formula	space group	theory	volume [Å³ per atom]
monoclinic AuBO2	P2_1/c, No. 14	r2SCAN	13.9